Simulation summary

| formula | space group | system | theory | vacuum work function [eV] |
|---|---|---|---|---|
| tetragonal Ni2BaAs2 | #139 | (102) facet, no spin | r²SCAN | 3.78 |